[HISS] (001) silicon with a SiO₂ overlayer, Si dangling bond (backed by three Si, a model of the Pb1 centre) with added S near the interface, at a depth of 0.7 Å in the Si from interface 2 (remark: one site in one model; shallow levels aren't counted; a lower structure may be missing; the passivant also bonds to other atoms): thermodynamically stable charge state with the Fermi level at the Si valence band maximum = 1 e, equilibrium defect charge for the Fermi level at E_C of Si = -1 e